Simulation summary

complex of one oxygen vacancy and 2 fluorine atoms near the a-Al2O3/a-SiO2 interface (1.2 Å into the amorphous Al2O3 from interface 1) was studied in HSE06 hybrid DFT (remark: one site in one model; a nearby site is lower; a lower state of another sort isn't counted; includes a wider rearrangement of the stack; a lower structure may be missing; not checked against measurements), where its dissociation energy into 2 separate interstitial F atoms 5.1 Å into amorphous Al2O3 (positive if bound), Fermi level at the valence band maximum of amorphous Al2O3 equals -1.20 eV and its interstitial-F binding energy (positive if bound) relative to 2 separate F_i 5.1 Å into amorphous Al2O3, Fermi energy at the a-Al2O3 gap center equals 3.06 eV.